Computed values

Q: What does DFT-PBEsol give for a sheet of W3Te2Se4?
A: The mean nearest-neighbour distance is 2.565 Å, the thickness t measured between outermost atomic centres is 3.784 Å, the lattice parameter a is 5.782 Å, the mean Te–neighbor distance (3 nearest neighbors) is 2.710 Å and the mean Se–neighbor distance (3 nearest neighbors) is 2.524 Å.

Q: What does SevenNet-l3i5 (machine-learned potential) give for the (100) tetragonal InGaAl₂N₄ surface (No. 82) (9.2 Å film)?
A: The surface energy per unit area is 2.4 J/m^2.